Simulation summary

With HSE12s, we obtain for V3In in Pm-3n (on the lattice of Ta3In) an average DOS within approximately ±0.2 eV of the Fermi level of 0.359 states/eV per atom, a spin polarisation near the Fermi level of -4.06 % and a largest local magnetic moment (spin contribution) of 1.920 Bohr magnetons.